unsupported 6-cation-layer (100) slab cleaved from ferroelectric o-HfO2 (Pca21), lanthanum substituted for hafnium in the outermost cation layer, 2 La and 1 oxygen vacancy per 51 Å² (1×2) cell, bare surfaces, polar axis along c by PBEsol on r2SCAN+rVV10 geometries (remark: not checked against measurements; the doped film is only metastable) -> La dopant formation energy with hexagonal La2O3 as source and monoclinic HfO2 as sink -0.530 eV per La, Δ(E_vac,near − E_vac,far) on doping (faces near to and far from the dopants) -2.02 eV